Calculated properties

RbIrSe2 [R-3m, rhombohedral]
functional: GGA-PBE
cell volume per atom: 25 Å^3/atom

β-BaZrF6
functional: GGA-PBE
D_calc: 4.58 g/cc
formation energy with respect to competing phases: 13 meV per atom
cohesive energy (E_coh): 5.72 eV atom⁻¹

CuCrTeSe [P3m1, trigonal]
functional: r2SCAN+rVV10
D_calc: 6.91 g/cc
formation energy with respect to competing phases: 134 meV per atom
cohesive energy (E_coh): 3.62 eV atom⁻¹
total DOS at the Fermi energy: 0.18 per eV per atom

IrTeBr [C2/m, monoclinic]
functional: optB86b-vdW
cell volume per atom: 25 Å^3/atom

KPrZr2F12 [R-3m, rhombohedral]
functional: GGA-PBE
cell volume per atom: 23 Å^3/atom

PdIF [I4mm, tetragonal]
functional: rev-vdW-DF2
D_calc: 4.99 g/cc
formation energy with respect to competing phases: 96 meV per atom

B2 FeAl
functional: GGA-PBE
magnetic moment: 0.3 μ_B/atom

Sr3Fe2O4Cl2 [I4/mmm, tetragonal]
functional: r2SCAN+U
heat of formation: -2.5 eV atom⁻¹